Computed values

Q: What does r²SCAN+rVV10 give for C₁₄H₁₈BrNO₃ [P-1]?
A: The ΔEf is -0.23 eV per atom.

Task: estimate the r2SCAN meta-GGA result for Ti₃NbSb [P-1].
Answer: bulk modulus B 124 GPa

Q: What does r2SCAN meta-GGA give for Sr₃Zn₄Ge₂ [C2/m]?
A: The interband imaginary permittivity ε″ at 3 eV is 7.8 and the interband imaginary permittivity ε″ at 5 eV is 4.7.

Q: What does r2SCAN meta-GGA give for Zn₄P₆N₁₂Se [I-43m]?
A: The number of 4p electrons per selenium atom in filled states is 5.2 and the occupied Se 4p band center relative to the valence band maximum is -1.48 eV.